Within scalar-relativistic ωB97M-V, an isolated neutral K–Kr atom pair (zero of energy at infinitely separated atoms, lowest electronic state obtained) (remark: not checked against measurements) is found to have an interaction energy at a separation of 2 Å of 5.740 eV, an interaction energy at a separation of 2.2 Å of 2.962 eV, an interaction energy at a separation of 2.4 Å of 1.514 eV, an interaction energy at a separation of 2.6 Å of 0.776 eV, an interaction energy at a separation of 2.8 Å of 0.406 eV and an interaction energy at a separation of 3 Å of 0.223 eV.